First-principles data

[r²SCAN] La2Ni5B4 (lanthanum nickel boride) (No. 12): shear modulus = 69 GPa, Young's modulus = 180 GPa
[r2SCAN+rVV10] Sr2BeO3 (strontium beryllium oxide) (No. 15): shear modulus = 45 GPa, Young's modulus = 116 GPa